{"formula": "W substituting for Al at the Σ5 (210)[001] symmetric tilt grain boundary in L12 Al3Sc", "case": "most stable site, one solute atom per 1.12 nm²", "xc": "r2SCAN", "smallest W-Al spacing around the W solute [Å]": 2.67, "smallest W-Sc spacing around the W solute [Å]": 2.93, "Voronoi cell volume of the W solute [Å³]": 15.9}